First-principles data

Q: What does r2SCAN+rVV10 with HSE06 band edges give for AlGaAs2(100) [P-4m2] [zincblende (110)] on top of Ba3V2O8(01-12) [R-3m]?
A: The valence band lineup (film measured from the substrate) is 3.97 eV and the conduction band lineup (film measured from the substrate) is 0.377 eV.

Task: estimate the r2SCAN+rVV10 result for Pt(110) [Fm-3m]/ZnS(110) [F-43m] (remark: this method failed a lab check: work of separation).
Answer: W_sep 1.92 J m⁻²